| Compound | Space group | Method | V/N [Å^3/atom] |
|---|---|---|---|
| cubic TiZnBr6 | Fm-3m, No. 225 | PET-MAD-S 1.6 (machine-learned potential) | 33.2 |